Computed values

crystal; case; theory; remark; result
otherwise H-covered Si(110); reaction SiH3Cl(g) → SiH2Cl* + H* (dissociative adsorption) at two top atoms that face each other across a trough (bare Si and bare Si), 1.25 nm² cell; RPBE//r2SCAN+rVV10; not checked against measurements; "adsorption energy before reaction (negative if bound) 0.13 eV; reaction energy from separated reactants to product -1.82 eV"
α-cristobalite SiO2(101) with 4.9 single silanols per nm²; "reaction O-SnMe(NMe2)2* + NH3 → O-SnMe(NH2)(NMe2)* + HNMe2 (co-reactant's ligand exchange; following O-H* + SnMe(NMe2)3 → O-SnMe(NMe2)2* + HNMe2; the grafted Sn is bonded to one O of the surface), 1.63 nm² cell"; HSE06-D3(BJ)//r2SCAN+rVV10; not checked against measurements; "reactant adsorption energy (negative if bound) -0.65 eV; reaction energy after byproduct desorption, relative to the separated reactants -0.01 eV; reaction energy at the best site found, after byproduct desorption and relative to the separated reactants -0.08 eV; net energy change for adsorption plus surface reaction, starting from separated reactants and excluding product desorption -0.84 eV; desorption energy of the gas-phase product 0.83 eV"
clean buckled-dimer Ge(100)-p(2×2); reaction Ti(OiPr)4 → Ti(OiPr)3* + OiPr* (dissociative adsorption), 1.28 nm² simulation cell; r2SCAN+rVV10; not checked against measurements; "adsorption energy before reaction (negative if bound) -1.86 eV; reaction energy from separated reactants to product -1.74 eV; energy of reaction from isolated reactants to product, at the best site identified -2.11 eV"
NH2/NH-terminated β-Si3N4(0001) (6.0 NH2/nm², 6.0 NH/nm²); "etch step (*N)2(*NH)SiF + HF(g) → (*N)2SiF2···*NH2 (HF adding across the Si-N back bond (to *NH); biaxially strained by -2%), lateral cell size: 1.44 nm²"; rev-vdW-DF2//r2SCAN+rVV10; not checked against measurements; reactant adsorption energy (negative if bound) -0.75 eV